Simulation summary

| compound | symmetry | system | theory | exfoliation energy in HSE06+TS [meV/Å²] |
|---|---|---|---|---|
| 1T-Sc2CCl2 | P-3m1 | scheme: MBD-FI, parts: layers | HSE06+TS (on r²SCAN+rVV10's structures) | 31.1 |